ordered Hf0.5Zr0.5O2 (space group Pc), tantalum atom occupying a hafnium lattice site, total magnetic moment 1 μB for q = 0 and 2 μB for q = -1 by DFT (r2SCAN) -> ΔQ (0/-1) 1.40 amu^½ Å, maximum displacement of any atom between the q = 0 and q = -1 geometries 0.15 Å
anatase (TiO2), magnesium atom occupying a titanium lattice site, total magnetic moment 1 μB for q = -1 and 0 μB for q = -2 by HISS (remark: one charge is never the lowest (negative U)) -> ΔQ (-1/-2) 2.75 amu^½ Å, maximum displacement of any atom between the q = -1 and q = -2 geometries 0.24 Å
zinc-blende GaAs (space group F-43m), F on As's site, net spin 1 μB at charge +1 and 0 μB at charge 0 by DD-r2SCAN (remark: one charge is never the lowest (negative U); it has rearranged away from the named sites) -> ΔQ (+1/0) 10.38 amu^½ Å, maximum displacement of any atom between the q = +1 and q = 0 geometries 0.90 Å
cubic diamond (C), magnesium at a substitutional site, total magnetic moment 2 μB for q = 0 and 1 μB for q = -1 by HISS -> ΔQ (0/-1) 0.48 amu^½ Å, maximum displacement of any atom between the q = 0 and q = -1 geometries 0.08 Å